Computed values

r2SCAN+D3(BJ) gives GaSBr (space group Pmn21) a cell length a of 3.693 Å, a unit-cell edge length b of 7.863 Å, a c lattice constant of 5.277 Å, a ρ of 3.937 g/cm³, a nearest-neighbor distance averaged over all atoms of 2.285 Å and an average interlayer spacing of 7.863 Å. hybrid DFT (HSE06) predicts that Re on the In site in InN (1 in every 24 substituted) (remark: doubtful) has a total spin moment per cell of 2 μB. PET-OMat-S (machine-learned potential) gives vanadium on the Mo site (site 1 of 4) in tetragonal Mo7Nb (space group P4/mmm) (1 in every 28 substituted) a ΔE_sub of -0.29 eV. AM05 predicts that a neutral As-on-Ga antisite defect (site 1 of 6) in orthorhombic Ga8As5Sb3 (space group Pmm2) (32-atom host supercell, chemical potentials taken from the elemental phases) (remark: doubtful: it includes the strain energy of another functional's geometry) has a formation energy E_f of 1.81 eV. PBEsol0 gives In on the Zn site in rhombohedral Al2Zn3Se6 (space group R3) (8.33% In doping) (remark: doubtful) a total spin moment per cell of 1 μB. MACE-MPA-0 (machine-learned potential) predicts that Nb substituting for Hf in HfZrTi2N4 (space group R-3m) (1 in 4) has a ΔE_sub of 1.55 eV. hybrid DFT (HSE06) gives TiVO4 (space group P21/m) a minimum distance between any two atoms of 1.669 Å. DFT (PBEsol) predicts that a neutral missing In atom (site 2 of 2) in rhombohedral PbIn2CaBr6 (space group R3) (30-atom host supercell, chemical potentials taken from the elemental phases) has a formation energy E_f of 1.00 eV. DFT (PBEsol) gives trigonal Al2MnMo3C2 (space group P3m1) a density of electronic states g(E) within roughly 0.2 eV on either side of the Fermi level of 0.468 states/eV per atom, a spin polarisation near the Fermi level of -25.78 %, an isotropic shear modulus μ (Hill approximation) of 120.7 GPa, a VRH-averaged elastic modulus E of 301.6 GPa, a c11 of 344.7 GPa and a c12 of 102.4 GPa. HSEsol predicts that a neutral Ta vacancy (next to 1 Cr, 9 Ta and 4 W) in Ta4WCr (space group P4/mmm) (24-atom cell) has a density of electronic states g(E) within roughly 0.4 eV on either side of the Fermi level of 0.753 states/eV per atom, a spin polarisation near the Fermi level of -14.76 %, a total spin moment per cell of 3.653 μB and a largest on-site spin moment of 2.644 μB. PBEsol+DMFT gives a (0001)-oriented surface of trigonal SnGa2Mn2 (space group P-3m1) (film 14.9 angstroms in thickness) a largest local d moment surviving at long times in the paramagnet of 2.822 μB and a highest instantaneous on-site magnetic moment of the d electrons of 3.145 μB. DFT (LDA) predicts that monoclinic Hf2STe3 (space group Pm) has a density of electronic states g(E) within roughly 0.4 eV on either side of the Fermi level of 0.239 states/eV per atom. DFT (PBEsol) gives As on the Ag site in trigonal AlAgS2 (space group P3m1) (1 in every 9 substituted) (remark: doubtful: the moment doesn't fit the electron count, so bands are partly filled on this k-mesh) a computed width of the largest electronic gap close to E_F of 0.954 eV and a computed energy gap between occupied and unoccupied states of 0.000 eV. When undoped AlAgS2 (chalcopyrite, I-42d) is measured, the band gap is 3.13 eV. DFT (PBEsol) predicts that a neutral Sr vacancy in SrMg6Sn2 (space group P4/mmm) (36-atom cell) has a density of electronic states g(E) within roughly 0.4 eV on either side of the Fermi level of 0.363 states/eV per atom. r2SCAN+SOC predicts that the (100) surface of Mg2LaZn4 (space group I4/mmm) (6.9 Å film) has a vacuum work function of 4.09 eV. r2SCAN+D3(BJ)-ATM gives the (010) surface of TiAg2Cu3Al4 (space group Cm) (4.1 Å film) a density of electronic states g(E) within roughly 0.2 eV on either side of the Fermi level of 0.543 states/eV per atom.